h-WO3 (space group No. 191), Pt-for-W substitution, 16.7% Pt by CAM-B3LYP (remark: doubtful: the run may have ended in a false, metastable or unconverged electronic or spin state) => theoretical widest gap near the Fermi level 0.819 eV, theoretical gap between filled and empty levels 0.000 eV, largest spin moment on one atom 0.670 μB; vs expt.: WO3 (hexagonal, P6/mmm): optical gap 3.17 eV (nanostructure, hydrothermal nanosheet film grown with 20% ethanol, UV-Vis Tauc plot)
ordered HgS0.4Te0.6 (space group No. 119), (100) surface plane, 6.7 Å film by PBEsol (remark: doubtful: the cell's symmetry or starting geometry may have kept it from a lower structure) => electron affinity 4.62 eV